We ran LDA on MnZr3Hf4 in Pmm2 and found that its net magnetic moment is 0.4 μB per atom.
When Co2OF3 in Imma is calculated with PBE+U, the net magnetic moment is 0.2 μB per atom.
We ran PBE on CoRh in P4/mmm (at 6 GPa) and found that its net magnetic moment is 0.9 μB per atom.
When Al2CuO4 spinel is calculated with HSE06, the net magnetic moment is 0.1 μB per atom.